Simulation summary

When In substituting for Sn (site 1 of 3) in ZrSn3S8 (P3m1) (1 in 9) is calculated with N12-SX, the theoretical width of the largest electronic gap close to E_F is 1.685 eV, the theoretical electronic gap between occupied and empty levels is 0.000 eV, the total magnetization of the cell is 1 μ_B and the max. atomic spin moment m_s is 0.114 μ_B.
We ran MS0 on MgAgO2 (Cmmm) and found that its DOS near E_F (about ±0.4 eV) is 0.256 states/eV per atom.
We ran BEEF-vdW on Pt substituting for Si (PtSi) in hexagonal YSi₂ (1 of 16 replaced) and found that its energy of substitution is -3.2 eV.
We ran r²SCAN+SOC on Ni substituting for Pt (NiPt) (5-fold site) in SrPt₃Ga₄ (P4/mmm, no. 123) (Ni doping level: 8.33%) and found that its DOS near E_F (about ±0.4 eV) is 0.411 states/eV per atom.
We ran PBEsol+D3 on InGa₄Bi (P6/mmm, no. 191) (remark: doubtful) and found that its DOS near E_F (about ±0.2 eV) is 0.342 states/eV per atom.
When NaZrS₂(112̄0) (R3̄m, no. 166) (3.6 Å thick film) is calculated with DFT-LDA, the DOS near E_F (about ±0.2 eV) is 0.990 states/eV per atom.
When NbMo₃Co₃ (P6̄m2, no. 187) is calculated with GGA-PBEsol, the longitudinal sound velocity v_l (polycrystalline) is 6.719 km s⁻¹, the polycrystalline transverse sound velocity is 3.641 km s⁻¹ and the Θ_D (elastic) is 511.6 K.
We ran GGA-PBEsol on TaNbVN3 (P3m1) (remark: doubtful: two programs disagree under PBEsol) and found that its 589 nm extinction coefficient is 2.005 and its 193 nm extinction coefficient is 2.436.
When a neutral Pd vacancy (VPd) (next to 1 Al, 6 Pd and 7 Sc) in Sc₂Pd₃Al (P3̄m1, no. 164) (48-atom supercell) is calculated with GGA-PBEsol, the DOS near E_F (about ±0.4 eV) is 0.585 states/eV per atom.
We ran r²SCAN on Sc₃Hf₂NbN₆ (C2/m, no. 12) and found that its a is 5.484 Å, its lattice constant b is 9.499 Å, its unit cell dimension c is 5.512 Å, its crystallographic density D_x is 8.201 g/cm3, its average nearest-neighbor distance is 2.228 Å and its conventional unit cell angle β is 109.4 °.
When In₃SeF₇ (P3m1, no. 156) is calculated with DFT-LDA (remark: without LO-TO splitting), the highest-frequency Γ mode without LO–TO splitting is 448 1/cm.
We ran r²SCAN+rVV10 on PbVAsO₆(112̄0) (P312, no. 149) (7.5 Å thick film) and found that its IP is 7.1 eV.
When ZrTa₄C₅(110) (I4/mmm, no. 139) (9.0 Å thick film) is calculated with GGA-PBEsol, the DOS near E_F (about ±0.2 eV) is 0.271 states/eV per atom.
When W₅Ir₄Ni (P4/mmm, no. 123) is calculated with PET-OMat-S (machine-learned potential), the Hill shear modulus is 159.2 GPa, the VRH-averaged elastic modulus E is 406.8 GPa, the c11 is 607.4 GPa, the c12 is 104.8 GPa, the c13 is 207.2 GPa and the c33 is 486.6 GPa.
When Cu substituting for Al (CuAl) in zinc-blende AlAs (1 of 16 replaced) is calculated with HSE (remark: doubtful), the total magnetization of the cell is 0.250 μ_B and the max. atomic spin moment m_s is 0.035 μ_B.
When Sc₃Te₂S₂(110) (C2/m, no. 12) (10.7 Å thick film) is calculated with r²SCAN+SOC, the WF is 4.3 eV.
We ran BLYP on Si substituting for O (SiO) (6-fold site) in hexagonal La₂O₃ (1 of 18 replaced) (remark: doubtful: it includes the strain energy of another functional's geometry) and found that its energy of substitution is 8.4 eV.
When Ge substituting for Si (GeSi) (next to 6 Fe, 1 Mn and 6 Si) in MnFe₃Si₄ (R3, no. 146) (1 of 16 replaced) is calculated with v2-sregTM, the DOS near E_F (about ±0.4 eV) is 0.665 states/eV per atom, the spin polarisation of the electronic states near the Fermi level is -25.68 %, the total magnetization of the cell is 3.966 μ_B and the max. atomic spin moment m_s is 0.824 μ_B.
We ran PBEsol+SOC on CaCuPtO₄ (Imma, no. 74) and found that its max. atomic spin moment m_s is 0.541 μ_B and its max. abs. orbital moment on a single atom is 0.028 μ_B.
When the (001) surface of LaRhSn2 (Cmcm) (9.2 Å film) is calculated with GGA-PBEsol, the DOS near E_F (about ±0.2 eV) is 0.715 states/eV per atom.
When a neutral Se interstitial (Seᵢ) in Ni₂Se₃ (R3̄c, no. 167) (30-atom supercell, Ni-rich conditions) is calculated with HSE (remark: doubtful: it includes the strain energy of another functional's geometry), the formation energy E_f is 3.1 eV.
When TaNb5As3P3 (Imm2) is calculated with r²SCAN+D3(BJ), the DOS near E_F (about ±0.4 eV) is 0.238 states/eV per atom.
We ran PBEsol+D3(BJ) on SrMg6Ga2 (P4/mmm) and found that its DOS near E_F (about ±0.4 eV) is 0.406 states/eV per atom.
When YRh₂Bi₂(010) (Pmmn, no. 59) (7.1 Å thick film) is calculated with r²SCAN, the specific surface energy is 0.8 J m-2.